When Si3H8 adsorbed on Si-terminated tetragonal MoSi2(112) precovered with 1.8 C6H6 per nm² (1.65 nm² cell) is calculated with r²SCAN+rVV10//rev-vdW-DF2 (remark: the same calculation in rev-vdW-DF2 missed its lab check on clean surfaces), the adsorption energy E_ads (negative = bound) is -0.63 eV. We ran RPBE//r²SCAN+rVV10 on the reaction O-H* + Ti(NMe2)4 → O-Ti(NMe2)3* + HNMe2 (first ligand exchange) on AlN(10-10) with OH on every surface Al and H on every surface N, one per atom (0.93 nm² cell) (remark: r2SCAN+rVV10 missed its lab check on barriers; a lower path may exist; other bonds change too) and found that its reverse barrier from the adsorbed products is 0.46 eV. When the chlorine–strontium complex (Cl_O–Sr_Zr) in monoclinic zirconium(IV) oxide (charge -2, spin 1/2, on the O site with 3 Zr at a mean 2.09 Å, about C1 symmetry, nucleus: Cl with 2 Zr at 2.45 to 2.49 Å, 2 O at 2.60 to 2.68 Å and 1 Sr at 2.74 Å, part of the defect, 2.49 Å from the atom with the most spin) is calculated with PBEsol on HSE06 geometries (remark: the isotropic part lacks core polarization; in a test radical the isotropic part was over 25% off the all-electron value), the ³⁵Cl isotropic HFCC is -1.56 MHz and the axial part b of the chlorine-35 hyperfine interaction (where A∥ = a + 2b) is 0.45 MHz. When an In atom (bonded to 6 O; 3.68 Å from the defect) at an O vacancy holding two H (charge +2; as one H on metal and a hydroxyl; the missing O was bonded to 1 In and 2 Zn; nearest metals Zn at 1.9 Å, Zn at 2.0 Å, In at 2.2 Å, Zn at 2.7 Å and Zn at 3.1 Å) in amorphous phase of In-Ga-Zn-O with 5:1:6 cation stoichiometry is calculated with HSE06 on r²SCAN geometries (remark: such values missed their lab check, which had only other elements; a learned potential made the glass), the ¹¹⁵In C_Q is -81 MHz. When the fluorine–fluorine complex (F_O–F_O) in quartz-type germanium(IV) oxide (charge +1, spin 1/2, about C1 symmetry, nucleus: Ge with 4 O at 1.73 to 1.74 Å, 3.39 Å from the atom with the most spin) is calculated with r²SCAN on HSE06 geometries (remark: this charge is never the stable one; the isotropic part lacks core polarization), the isotropic hyperfine coupling A_iso of the ⁷³Ge nucleus is -34.2 MHz and the ⁷³Ge anisotropic hf coupling A_aniso (A∥ = A_iso + 2A_aniso) is -1.59 MHz. We ran PBEsol on r²SCAN geometries on rhodium diffusing by the vacancy mechanism in nickel monosilicide in Pnma (starting from Rh on Si's site and a vacancy of Si, whose lowest pair has Rh moved to Ni's site, axes b < a < c) (remark: not checked against measurements; may not be converged with the cell's size; the host rearranges differently round the pair and the lone vacancy) and found that its solute–vacancy binding enthalpy at 0 K (positive when the pair is bound) is 0.57 eV. We ran CCSD(T) with measured sublimation enthalpies on the reaction Cu(hfac)(vtms)(g) + Al(CH3)3(g) → Cu(s) + Al(hfac)(CH3)2(g) + vtms(g) + CH3(g) (hfac: hexafluoroacetylacetonate, vtms: vinyltrimethylsilane, SiC5H12) and found that its ΔHr at 298 K is 0.03 eV. When BAs (F-43m) with Ge on 6.25% of the As sites (2.3×10²¹ cm⁻³) (periodic array of neutral dopants, at the undoped r2SCAN lattice, no spin-orbit coupling) is calculated with TASK on r²SCAN geometries (remark: not checked against measurements), the ratio of doped to pristine band group velocity at the Fermi level, with supercell folding corrected for is 0.99, the spectral weight of the band crossing EF after unfolding is 86 %, the Ge-projected weight of the band at EF is 9.2 % and the fraction of the band on the replaced host atom prior to doping, at the Fermi surface is 3.6 %. When V_O in amorphous In-Ti-O (In:Ti = 5:1 at. ratio) (mean over sites) is calculated with HSE06 + transition-state theory with r²SCAN prefactors (remark: a learned potential made the glass; not checked against measurements; leaves out hops that are too fast for the theory, which lowers the mean), the log10 k_hop(400 °C) in s⁻¹, minimum-Em vacancy jump, vacancy charge +2 is 8.7. We ran r²SCAN+rVV10 on a metal-ferroelectric-metal stack of (001)-oriented Pca2_1 ZrO2 and Si-terminated WSi2(001) at zero bias (8 cation planes thick, tetragonal WSi2 strained to fit the film, abrupt single-domain model, polarization counted from cubic fluorite, polarized from bottom to top, with one O moved from the film's outermost layer into the electrode at the bottom interface, one per 53 Å², neutral cell, planes counted from the interface that the polarization points away from) (remark: not checked against measurements) and found that its band shift ΔE in cation layer 7 (defective minus pristine, Fermi levels aligned) is -0.03 eV and its band shift ΔE in cation layer 8 (defective minus pristine, Fermi levels aligned) is -0.01 eV. When the gas-phase ligand exchange IrF6 + In(CH3)3 → Ir(CH3)F5 + In(CH3)2F is calculated with PW6B95-D3(BJ)//ωB97X-D3(BJ) (remark: not checked against measurements; strong spin-orbit coupling is left out), the enthalpy change from reactants to products at 298 K is -122.3 kJ mol⁻¹. When a shorted capacitor of wurtzite GaN (0001) between Nb(110) electrodes (8 cation planes thick, bcc Nb strained to fit the film, single domain) is calculated with r²SCAN+rVV10 (remark: not checked against measurements; an electrode reconstructed; an interface reacted; a band edge is near the Fermi level in r2SCAN+rVV10, so carriers may spill into the film), the polarization along the film normal for the mid-film geometry at zero electric field, with respect to the layered hexagonal structure is 135.6 μC cm⁻² and the D at the film center is 137.9 μC cm⁻². We ran HSE on vanadium (V, which isn't a vacancy) on Mg's site in MgO in Fm-3m (charge +2, spin 1/2, about D4h symmetry, nucleus: V with 6 O at 1.90 to 1.99 Å, part of the defect and with the most spin) (remark: transition-metal guests' couplings missed their lab check; the orbital term is left out, and may be large) and found that its isotropic part of the ⁵¹V A tensor is -124 MHz and its ⁵¹V anisotropic hyperfine coupling constant b (A∥ = A_iso + 2b) is -111 MHz. We ran r²SCAN+rVV10 on the etch step *RuCl3 + *Cl → RuCl4(g) (the Ru is an adatom, and takes Cl from the terrace) on (110) RuAl with 4.0 Cl nm⁻² on its terrace (1.00 nm² cell) (remark: r2SCAN+rVV10's magnetism here may be an artefact) and found that its Bader charge of the reacting Al atom at the transition state is 2.05 e and its Bader charge of the reacting Cl atom at the transition state is -0.56 e. When chromium substituting for aluminum in Al7BN8 in Cm (an ordered alloy, on the 4b site with 4 N neighbours at a mean 1.90 Å) is calculated with r²SCAN with HSE06 band edges (remark: such peaks were too low in GaN; this method missed its lab check on levels), the Eem (radiative h⁺ capture, initial charge 0) is 1.72 eV. When Cu on Hf's site in HfSiO4 in I41/amd (charge +1, spin 2, about C1 symmetry, nucleus: O with 1 Si at 1.67 Å and 1 Hf at 2.15 Å, 2.94 Å from the atom with the most spin) is calculated with r²SCAN on HSE06 geometries (remark: a lower, rearranged state exists; in a test radical the isotropic part was over 25% off the all-electron value), the Fermi contact hyperfine coupling a_iso of ¹⁷O is -20.6 MHz and the ¹⁷O anisotropic hfi parameter (A∥ − a)/2 is -25.1 MHz. When a free-standing (100) slab of polar orthorhombic (Pca21) Hf0.5Zr0.5O2 with 6 cation layers (polar axis c, Hf and Zr in alternate planes, 1×2 cell, bare, doped with 1 La for Hf and 1 F for O per 51 Å² cell, dopants in the middle layers) is calculated with LDA on r²SCAN+rVV10 geometries (remark: not checked against measurements; its sign can depend on which middle layer the dopants took), the Δ(ΔE_vac) on doping (higher minus lower vacuum-level face of the undoped film) is -0.32 eV. We ran HSE on the fluorine–zinc complex (F_O–Zn_In) in c-diindium trioxide (charge +1, spin 1/2, on the In site with 6 O at a mean 2.19 Å, about C1 symmetry, nucleus: O with 1 Zn at 2.06 Å and 3 In at 2.22 to 2.38 Å, with the most spin) and found that its p-projected spin magnetization within the atom's PAW sphere is 0.380 electrons. When a C atom (bonded to 3 H and N; one of 8 alike) of intact adsorbed Ti(NMe2)4 on bare W(110) surface (coverage 0.88 per nm²) is calculated with PBEsol ΔSCF on r²SCAN+rVV10 geometries (remark: its lab check passed, but had no case like this; at best metastable, as a reacted form is lower; the hole is probably overscreened in this small cell; a charge-transfer final state, so the main line may lie higher), the C 1s core-level binding energy relative to EF (calibrated against one experimental peak) is 286.10 eV. When selenium substituting for oxygen in monoclinic gallium sesquioxide (on the O site with 3 Ga neighbours at a mean 1.91 Å, net spin 1 μB at charge +1 and 0 μB at charge 0) is calculated with DD-r²SCAN (remark: one charge is never the lowest (negative U)), the mass-weighted atomic displacement between the relaxed +1 and 0 charge states is 3.26 amu^½ Å and the peak atomic displacement for the +1/0 charge-state pair is 0.24 Å. When molybdenum diffusing by the vacancy mechanism in vanadium aluminium carbide in P6_3/mmc (on Al's site, paired with a vacancy of Al) is calculated with r²SCAN, the transition-state molybdenum magnetic moment is 0 μ_B, the relaxation volume ΔV_rel at the transition state is -0.1 Å^3, the nearest molybdenum-vanadium distance at the transition state is 2.43 Å and the nearest molybdenum-aluminum distance at the transition state is 2.54 Å. We ran DD-r²SCAN + one-dimensional multiphonon theory with HSE06 coupling on Ag on Ga's site in CuAu-I ordered InGaAs2 in P-4m2 (net spin 1 μB at charge -1 and 0 μB at charge -2) (remark: other routes probably dominate; such values missed their lab check badly, and real capture can be far faster) and found that its direct MPE electron capture cross section at room temperature (initial charge -1) is 1.5e-18 cm². We ran HSE on the vanadium interstitial in diamond-cubic germanium in Fd-3m (at the measured lattice, charge +1, spin 2, about Td symmetry, nucleus: Ge with 4 Ge at 2.45 to 2.51 Å and 1 V at 2.85 Å, 2.85 Å from the atom with the most spin, mean of 6 alike) (remark: a mean over unlike nuclei or directions; the isotropic part lacks core polarization) and found that its isotropic hyperfine coupling A_iso of the ⁷³Ge nucleus is 0.19 MHz and its ⁷³Ge anisotropic hf coupling A_aniso (A∥ = A_iso + 2A_aniso) is -0.87 MHz. We ran DD-RSH-CAM on calcium substituting for yttrium in orthorhombic yttrium(III) fluoride in Pnma (remark: a lower state may be missing; a charge may not be stable; this method missed its lab check on levels) and found that its zero-phonon line for electron capture in charge state 0 is 10.29 eV, its Franck–Condon shift for electron capture at charge 0 is 2.16 eV, its mean phonon energy of the q → q − 1 electron-capture transition with q = 0 is 40 meV, its Huang–Rhys factor (lower bound) for electron capture in the 0 charge state is 53.6, its classical electron capture barrier for charge state 0 is 7.65 eV and its PL band maximum ħω_max for radiative capture of a CBM electron in charge state 0 is 8.13 eV. When an intermediate of the gas-phase ligand exchange Rh(C2H5)2Cl + Zn(C2H5)2 → Rh(C2H5)3 + Zn(C2H5)Cl (singlet, with both the old and the new bonds, off the path) is calculated with ωB97X-D3(BJ), the interatomic distance R(Rh-Cl) for the bond cleaved during the reaction is 2.34 Å, the MBO(Rh–Cl) for the bond broken during the reaction is 0.67, the interatomic distance R(Zn-C) for the bond cleaved during the reaction is 2.11 Å, the MBO(Zn–C) for the bond broken during the reaction is 0.64, the distance between the Rh and C atoms that become bonded in the reaction is 2.34 Å and the Mayer bond index of the Rh-C bond that the reaction creates is 0.31. When a CuInP2S6-type monolayer of CuAlP2S6 (relaxed from a polar start, dipole pointing up) is calculated with r²SCAN+rVV10 (remark: this method missed its lab check; another form is lower than the polar one), the height of the mobile cation above the layer's middle is 1.255 Å. We ran GGA-PBEsol on Ti diffusion along the (10-13)[1-210] symmetric tilt grain boundary in hcp Ru (remark: the same calculation in r2SCAN missed its lab check) and found that its Q ∥ [1-210] (incl. any defect formation) is 3.40 eV, its Q ∥ [30-3-2] (incl. any defect formation) is 5.10 eV, its activation energy in the easiest direction minus the bulk value is -1.92 eV and its lowest grain-boundary diffusion activation energy relative to bulk, including the segregation energy is -2.37 eV. We ran ωB97M-V//ωB97X-D3(BJ) on the product complex of the gas-phase ligand exchange HfCl4 + GeH4 → HfHCl3 + GeH3Cl (singlet) (remark: not checked against measurements) and found that its H_rel (298 K, separated reactants as zero) is 97.6 kJ mol⁻¹. We ran rev-vdW-DF2 on atomic N on the Al-terminated γ-TiAl(110) surface (indices of the four-atom cell, the most weakly bound atom of an adsorbed layer of 4.4 N atoms/nm² (3 per cell), with the others left on the surface, most stable site) and found that its N local vibrational mode (LVM) frequency, lowest of three, host frozen is 435 cm⁻¹, its middle of three vibrational eigenfrequencies with only the N atom free to move is 558 cm⁻¹ and its highest of the three vibrational frequencies of N (host atoms fixed) is 630 cm⁻¹. We ran optB88-vdW//rev-vdW-DF2 on the reaction MoO2F2(g) + 1/3 CH3CH(CH3)OH(g) → Mo(s) + CO2(g) + 1/3 H2O(g) + 2 HF(g) (remark: this method missed its lab check, putting depositions too far uphill) and found that its electronic energy change of the reaction, ΔE is 1.95 eV, its thermodynamic driving force as ΔG of reaction at 200 °C, each gas at 1 bar is 0.69 eV, its thermodynamic driving force as ΔG of reaction at 300 °C, each gas at 1 bar is 0.44 eV and its thermodynamic driving force as ΔG of reaction at 400 °C, each gas at 1 bar is 0.19 eV. We ran ωB97M-V//ωB97X-D3(BJ) on the gas-phase reaction between TiF4 and GeH3 yielding TiF3 and GeH3F by abstraction (remark: this method missed its lab check on activation energies) and found that its ΔH‡(298 K) relative to separated reactants on the doublet surface is 39.0 kJ mol⁻¹. We ran LDA on r²SCAN+rVV10 geometries on a T-phase (P4mm) BaTiO3 (001) layer between two grounded Pt (001) contacts (17 cation planes thick, ending in BaO, fcc Pt strained to fit the film, abrupt single-domain model, with La in place of all the outermost cations at its top interface, polarized away from the top interface) (remark: not checked against measurements) and found that its top-contact Schottky barrier for electrons minus that of the stoichiometric contact is 0.37 eV.